DFT results

1L WSi2N4 contacted by Ta (110); r2SCAN+rVV10 with HSE06 band edges (remark: this method failed a lab check: a barrier's change between two contacts, against spectra); n-type SBH 1.26 eV; p-type SBH 1.44 eV
Im-3m Nb(100) on Pnna GeAsSe(001); r2SCAN+rVV10 with HSE06 band edges (remark: this method failed a lab check: a barrier's change between two metals on one substrate); n-type SBH 1.16 eV; p-type SBH 1.11 eV
film of P6/mmm SrPd5 (10-10) on Fm-3m CaO (100); r2SCAN+rVV10 with HSE06 band edges (remark: this method failed a lab check: a barrier's change between two metals on one substrate); n-type SBH 3.32 eV; p-type SBH 2.00 eV
P21/m ZrTe3(001) on Pm-3m TlBr(100); r2SCAN+rVV10 with HSE06 band edges (remark: this method failed a lab check: a barrier's change between two metals on one substrate); n-type SBH 1.73 eV; p-type SBH 0.120 eV